Computed values

MnO8Se2 (C2/m) / HSE06 hybrid DFT / electronic permittivity: 3.56 / refractive index: 1.89 / birefringence: 0.593 / reflectance below the gap: 0.094 / electronic polarisability: 16.2 Å³ per formula unit
O6PtScTa (P4_2nm) / r2SCAN meta-GGA / electronic permittivity: 6.10 / ionic permittivity: 12.6 / refractive index: 2.47 / birefringence: 0.172 / reflectance below the gap: 0.179 / electronic polarisability: 15.6 Å³ per formula unit
CeLi2N2 (P-3m1) / HSE06 hybrid DFT / electronic permittivity: 6.78 / refractive index: 2.60 / birefringence: 0.473 / reflectance below the gap: 0.198 / electronic polarisability: 9.46 Å³ per formula unit
FeAs2 (Pnnm) / r2SCAN meta-GGA / electronic permittivity: 21.8 / ionic permittivity: 13.4 / refractive index: 4.67 / birefringence: 0.524 / reflectance below the gap: 0.419 / electronic polarisability: 9.39 Å³ per formula unit